Computed values

CaRbSb [P4/nmm, #129], evaluated at temperature T = 600 K by r²SCAN+rVV10 -> median mean free path of heat carriers 6.8 nm, median group velocity of heat-carrying phonons 1.7 km s⁻¹, κ-weighted median phonon relaxation time 3.8 ps
LiSiBO4 [I-4], at 300 K by r2SCAN meta-GGA -> lattice thermal conductivity along the a axis 28 W/m·K, κ_lat (b axis) 28 W/m·K, c-axis phonon thermal conductivity kph 27 W/m·K
Al2Si2O7 [C2/m, #12] by r2SCAN meta-GGA -> static εr 12
PrSbO4 [P2_1/c, #14] by r2SCAN meta-GGA -> square root of the a-axis mean-square displacement of O at 298 K 0.089 angstrom, r.m.s. amplitude of vibration of oxygen parallel to the b axis at 298 K 0.083 angstrom, rms vibrational amplitude of oxygen in the c direction at 298 K 0.079 angstrom
silver orthosilicate [P4_2/n, #86], holes by r²SCAN+SOC (remark: The undoped crystal's own electrons and holes change the coefficient by 10 μV/K or more up to 10¹⁸ per cm³ at 900 K, and the second set's often at heavier doping and lower temperature too. Those values hang on the gap, and on giving electrons and holes the same relaxation time. r2SCAN usually makes a gap too narrow. HSE06 gives these bands a gap of 1.84 eV) -> Seebeck coefficient S at T = 300 K and doping concentration 1e+18 cm⁻³ 589 uV/K, Seebeck coefficient S at T = 300 K and doping concentration 1e+19 cm⁻³ 391 uV/K, Seebeck coefficient S at T = 300 K and doping concentration 1e+20 cm⁻³ 201 uV/K, Seebeck coefficient S at T = 300 K and doping concentration 1e+21 cm⁻³ 64 uV/K
strontium peroxide [Pnma, #62], electrons by HSE06+SOC -> Seebeck coefficient S at T = 600 K and doping concentration 1e+18 cm⁻³ -652 uV/K, Seebeck coefficient S at T = 600 K and doping concentration 1e+19 cm⁻³ -454 uV/K, Seebeck coefficient S at T = 600 K and doping concentration 1e+20 cm⁻³ -262 uV/K, Seebeck coefficient S at T = 600 K and doping concentration 1e+21 cm⁻³ -99 uV/K
FeAs2O [Pmc2_1, #26] by r²SCAN+rVV10 and PBEsol+U -> static εr 12
MgTe [R-3m] by r²SCAN+rVV10 -> Mg phonon band center 225 cm-1, Te phonon band center 92 cm-1